Calculated properties

BiSb3Se6 (R3m) was studied in PBE+D3(BJ), where its cell volume per atom equals 26.7 Å3/atom.

Within PBE, AlSc2N3 (I4/mmm) ((110) in-plane biaxial strain of +2.4%, no out-of-plane cell relaxation) (remark: without LO-TO splitting) is found to have an ω_max(Γ) of 657 1/cm.